DFT results

single As hop via Si⁰-Si²⁺-O (Si(001)/SiO2 interface, model A, entry no. 32, r(Si-Si) = 2.36 Å, θ(Si-O-Si) = 142°, strain ε = -1.2%) by r2SCAN (VASP, relaxed, arrangements: 3, repeats: 2x1x1, spin orbit: False) → reaction energy of the hop 0.190 eV
P hopping along Si⁰-Si³⁺-O at a Si(001)/SiO2 interface, model A (entry 2: Si-Si 2.33 Å, Si-O-Si 124°) by HSE06 (VASP, on relaxed structures, arrangements: 3) → E_f (relative to the atom in c-Si) 1.63 eV